Computed values

Nb2Pt3S6Se4 (P3m1, no. 156), Cr replacing Nb (CrNb) (next to 6 S), 1 in every 6 substituted | r2SCAN+rVV10 | density of states within about 0.4 eV of the Fermi level 0.252 states/eV per atom | spin polarisation near the Fermi level -18.83 % | largest spin moment on one atom 2.734 μB
VPd5As (P4/mmm, no. 123), neutral Pd vacancy (Vac_Pd) (12-fold site), simulation box of 28 atoms | HSE06 | density of states within about 0.4 eV of the Fermi level 0.273 states/eV per atom | spin polarisation near the Fermi level 26.37 % | largest spin moment on one atom 2.048 μB
MgRh2In (Fm-3m, no. 225) | r2SCAN+rVV10 | density of states within about 0.4 eV of the Fermi level 0.329 states/eV per atom
Sc3RhAu2 (P4/mmm, no. 123), neutral Sc vacancy (VSc) (next to 4 Au, 4 Rh and 6 Sc), simulation box of 24 atoms | r²SCAN | density of states within about 0.4 eV of the Fermi level 0.676 states/eV per atom
Ag2HgGeS2Te2 (Fmm2, no. 42), Sb replacing Te (SbTe), 1 in every 8 substituted | HLE17 | density of states within about 0.4 eV of the Fermi level 0.132 states/eV per atom
TiMo3Te8 (Cm), neutral Te vacancy (site 2 of 4), 24-atom cell | HLE17 | density of states within about 0.4 eV of the Fermi level 0.575 states/eV per atom
Hf6CN (P-31c) | optB88-vdW | density of states within about 0.4 eV of the Fermi level 0.708 states/eV per atom
RhCuSe4 (P2/m, no. 10), Fe replacing Cu (FeCu), 1 in every 4 substituted | WC | density of states within about 0.4 eV of the Fermi level 0.390 states/eV per atom | spin polarisation near the Fermi level -29.20 % | net spin moment of the cell 2.96 μB | largest spin moment on one atom 2.881 μB
MnCo2Ge (Fm-3m), In substituting for Ge, 1 in 8 | N12 | density of states within about 0.4 eV of the Fermi level 0.432 states/eV per atom | spin polarisation near the Fermi level 59.96 % | net spin moment of the cell 39.01 μB | largest spin moment on one atom 3.009 μB
Ca4MgIn3 (R-3m, no. 166) | HSE06 | density of states within about 0.4 eV of the Fermi level 0.394 states/eV per atom
Sc3Cu4Sn2 (P31m, no. 157) | PBEsol | density of states within about 0.4 eV of the Fermi level 0.586 states/eV per atom
Mg2AuAg (Fm-3m, no. 225), Cd replacing Au (CdAu), 1 in every 16 substituted | vdW-DF-cx | density of states within about 0.4 eV of the Fermi level 0.278 states/eV per atom